First-principles data

1. In2GaF6 (C2/m): r²SCAN mean In Bader volume 21.2 Å³, mean Ga Bader volume 6.4 Å³, mean F Bader volume 13.5 Å³